| crystal | space group | case | method | remark | Sc 2p BE shift referenced to the same crystallographic site in the pristine host [eV] | Sc 2p core-level binding energy shift relative to the average over Sc sites in the perfect crystal [eV] |
|---|---|---|---|---|---|---|
| cubic Sc2O3 | Ia-3 | Zr on Sc's site next to Zr on Sc's site, charge 0, on the Sc site with 6 O at 2.08 to 2.16 Å, atom: Sc with 6 O at 2.08 to 2.32 Å, 3.4 Å from the defect | PBEsol ΔSCF on r2SCAN geometries | such values missed their lab check, which had only other elements; less sure, as charge may have moved towards the hole | -1.27 | -1.29 |